First-principles data

Within r2SCAN+SOC, electrons in Bi2Sb2Te3Se3 (R3m) (remark: The undoped crystal's own electrons and holes change the coefficient by 10 μV/K or more up to 10¹⁹ per cm³ at 300 K, up to 10¹⁹ at 600 K and up to 10²⁰ at 900 K, and the second set's often at heavier doping and lower temperature too. Those values, of which some even have their sign reversed, hang on the gap, and on giving electrons and holes the same relaxation time. r2SCAN usually makes a gap too narrow. HSE06 gives these bands a gap of 0.06 eV) is found to have a (S²σ/τ)_max at T = 300 K subject to abs(S) ≥ 100 μV/K of 2.5 ×10¹⁰ W/(m K² s), a (S²σ/τ)_max at T = 600 K subject to abs(S) ≥ 100 μV/K of 3.3 ×10¹⁰ W/(m K² s) and a (S²σ/τ)_max at T = 900 K subject to abs(S) ≥ 100 μV/K of 15 ×10¹⁰ W/(m K² s).
Within r2SCAN+SOC, electrons in Ba2Si (Pnma) (remark: The undoped crystal's own electrons and holes change the coefficient by 10 μV/K or more up to 10¹⁸ per cm³ at 300 K, up to 10¹⁹ at 600 K and up to 10²⁰ at 900 K, and the second set's often at heavier doping and lower temperature too. Those values hang on the gap, and on giving electrons and holes the same relaxation time. r2SCAN usually makes a gap too narrow. HSE06 gives these bands a gap of 0.32 eV) is found to have a (S²σ/τ)_max at T = 900 K subject to abs(S) ≥ 100 μV/K of 16 ×10¹⁰ W/(m K² s).
Within HSE06+SOC, holes in the valence band of monoclinic Sn3Ca2O8 (C2/m) (remark: The holes are so heavy that they may hop rather than move in bands, which the calculation assumes) is found to have a (S²σ/τ)_max at T = 300 K of 16 ×10¹⁰ W/(m K² s), a (S²σ/τ)_max at T = 600 K of 21 ×10¹⁰ W/(m K² s) and a (S²σ/τ)_max at T = 900 K of 22 ×10¹⁰ W/(m K² s).
Within HSE06+SOC, electrons in CaBi2O5 (Cmcm) is found to have a (S²σ/τ)_max at T = 900 K of 0.51 ×10¹⁰ W/(m K² s).
Electrons in SrP8N14 (Cmcm) was studied in HSE06+SOC, where its (S²σ/τ)_max at T = 900 K equals 18 ×10¹⁰ W/(m K² s).
Within HSE06+SOC, holes in the valence band of orthorhombic MgLaB3O7 (Cmme) is found to have a (S²σ/τ)_max at T = 300 K of 14 ×10¹⁰ W/(m K² s), a (S²σ/τ)_max at T = 600 K of 24 ×10¹⁰ W/(m K² s) and a (S²σ/τ)_max at T = 900 K of 28 ×10¹⁰ W/(m K² s).
Within r2SCAN+SOC, electron transport in monoclinic Cu2P7 (C2/m) (remark: The undoped crystal's own electrons and holes change the coefficient by 10 μV/K or more up to 10¹⁹ per cm³ at 900 K, and the second set's often at heavier doping and lower temperature too. Those values hang on the gap, and on giving electrons and holes the same relaxation time. r2SCAN usually makes a gap too narrow) is found to have a (S²σ/τ)_max at T = 300 K subject to abs(S) ≥ 100 μV/K of 8.9 ×10¹⁰ W/(m K² s).
Within r2SCAN+SOC, holes in BaVO2(AsO4) (P21/c) is found to have a (S²σ/τ)_max at T = 600 K of 11 ×10¹⁰ W/(m K² s) and a (S²σ/τ)_max at T = 900 K of 9.9 ×10¹⁰ W/(m K² s).